Computed values

crystal & space group & functional & average DOS within approximately ±0.4 eV of the Fermi level [states/eV per atom] & Hill-averaged shear modulus G$_H$ [GPa] & Young's modulus (Voigt–Reuss–Hill average) [GPa] & single-crystal elastic constant C11 [GPa] & single-crystal elastic constant C12 [GPa] & single-crystal elastic constant C44 [GPa] \\
\hline
cubic CdO & Fm-3m & DFT-PBEsol & 0.300 & 49.02 & 132.3 & 217.2 & 110.6 & 46.37 \\